DFT results

DFT (PBEsol) run on tetragonal ordered Al0.5In0.5 (space group P4/mmm, #123) (remark: doubtful: the cell and its end members may not have kept one structure) finished: ΔH_mix from the I4/mmm end members In and Al = 167.6 meV/atom